Computed values

amorphous SiO₂ with 4.1 OH/nm², band of the bend of OH bonded to Si (the 4th highest in wavenumber of 4 such; 4 modes per cell) at the reacting site before the step O-H* + HfCl4 → O-HfCl3* + HCl, supercell cross-section 1.5 nm² | rev-vdW-DF2 (remark: not checked against measurements; one small patch, and a learned potential made the glass) | IR band intensity per simulation cell (electric field along the surface normal) 94 km/mol
β-Si3N4(0001) with 6.0 NH2 and 6.0 NH per nm², band of the twist of SiH2 bonded to I and N (mixed with the bend of NH bonded to two Si; skeletal bend at SiH2 bonded to I and N; one mode per cell) at the reacting site after the step N-H* + SiH2I2 → N-SiH2I* + HI, 1.5 nm² cell | GGA-PBEsol (remark: not checked against measurements; the product may have lower forms; rough, from few k-points) | in-plane IR intensity per cell (x + y) 150 km/mol
otherwise H-covered Si(001)-2×1, with its top layer of Ge, band of the scissor of BH2 bonded to two Ge (one mode per cell) at the reacting site after the step B2H6(g) → BH3* + BH3(g) (at the two atoms of one dimer (bare Ge and bare Ge)), supercell cross-section 2.4 nm² | r2SCAN+rVV10 (remark: not checked against measurements; this method's intensities are noisy on Si and Ge, and weak ones by twofold or more; the product may have lower forms) | IR band intensity per simulation cell (electric field along the surface normal) 23 km/mol
Ge(110) slab with H atoms on the remaining surface sites, band of the bend of GeH bonded to three Ge (4 modes per cell) at the reacting site after the step SiH2Cl2(g) → SiHCl2* + H* (at two bonded surface atoms (bare Ge and bare Ge)), supercell cross-section 1.4 nm² | GGA-PBEsol (remark: not checked against measurements; the product may have lower forms) | IR band intensity per simulation cell (electric field along the surface normal) 1.5 km/mol
hydroxylated m-HfO₂(1̄11) surface (OH coverage: 2.3 nm⁻² terminal, 2.3 nm⁻² bridging), band of the symmetric C-H stretch of CH3 bonded to C (one mode per cell) at the reacting site after the step OH* + EtSH → SEt* + H2O, supercell cross-section 1.3 nm² | rev-vdW-DF2 (remark: not checked against measurements; the product may have lower forms) | IR band intensity per simulation cell (electric field along the surface normal) 1.3 km/mol
hydroxylated α-Al₂O₃(0001) (15.3 bridging OH/nm²), band of the skeletal bend at Mo bonded to five F and O (one mode per cell) at the reacting site before the step O-MoF5* + H2O → O-MoF4(OH)* + HF (earlier: MoF6 binds at O-H and loses F as HF), supercell cross-section 1.4 nm² | GGA-PBEsol (remark: not checked against measurements; less sure, as it couples to atoms that were held) | IR band intensity per simulation cell (electric field along the surface normal) 11 km/mol
AlN(101̄0) surface with each top-layer Al capped by one NH₂ and each top-layer N by one H, band of the N-C stretch of CH2 bonded to C and N (mixed with the N-C stretch of CH3 bonded to N; skeletal bend at Hf bonded to five N; one mode per cell) at the reacting site after the step N-H* + Hf(NEtMe)4 → N-Hf(NEtMe)3* + HNEtMe, supercell cross-section 0.9 nm² | GGA-PBEsol (remark: not checked against measurements; the product may have lower forms) | IR band intensity per simulation cell (electric field along the surface normal) 7.1 km/mol